DFT results

NbSi₂ (P6₂22, #180), off-center Si_Nb by RPBE + defect scattering theory (remark: not checked against measurements) => direction-averaged residual resistivity per atomic percent in the dilute limit 58.6 μΩ cm per at.%
Au (Fm3̄m, #225), point defect Hf_Au by LAK + defect scattering theory => residual resistivity per atomic percent in the dilute limit 9.18 μΩ cm per at.%